First-principles data

RPBE predicts that Cr_1 on Ni(100) (remark: the same calculation in r2SCAN+rVV10 missed its lab check on barriers) has an adatom migration barrier for hopping in the most favorable direction of 0.424 eV.
DFT (PBEsol) gives a single Au adatom on 1.5% biaxially tensile-strained Ag(111) (remark: not checked against measurements) an adatom migration barrier for hopping in the most favorable direction of 0.095 eV.
r²SCAN+rVV10 predicts that an isolated Mn adatom on a 1T-HfSe2 monolayer (remark: this method missed its lab check on barriers; may depend on the cell and k-mesh) has an adatom migration barrier for hopping in the most favorable direction of 0.543 eV.
DFT (PBEsol) predicts that a single W adatom on the Ta(110) surface alloy with 25 at.% Sb in the outermost layer (remark: not checked against measurements; the adatom is metastable, as it's lower once it enters or rearranges the surface; it may sink or react before it hops; the adatom is partly embedded, or the surface buckles under it; the added element's arrangement is assumed) has an adatom migration barrier for hopping in the most favorable direction of 1.316 eV.
RPBE gives a single Mn atom adsorbed on clean RuAl(110) (remark: the same calculation in r2SCAN+rVV10 missed its lab check on barriers) an adatom migration barrier for hopping in the most favorable direction of 0.609 eV.
DFT (PBEsol) predicts that an adsorbed Co monomer on a pseudomorphic Pt double layer on Ru(0001) (remark: not checked against measurements; the adatom is metastable, as it's lower once it enters or rearranges the surface; the added element's arrangement is assumed) has an adatom migration barrier for hopping in the most favorable direction of 0.221 eV.
r²SCAN+rVV10 gives one Pt atom on an otherwise adsorbate-free monoclinic ZrO2(-111) slab (remark: this method missed its lab check on barriers; the adatom is metastable, as it's lower once it enters or rearranges the surface; it may sink or react before it hops) an adatom migration barrier for hopping in the most favorable direction of 1.020 eV.
r²SCAN+rVV10 predicts that N_1 on Os(0001) (remark: this method missed its lab check on barriers) has an adatom migration barrier for hopping in the most favorable direction of 1.039 eV.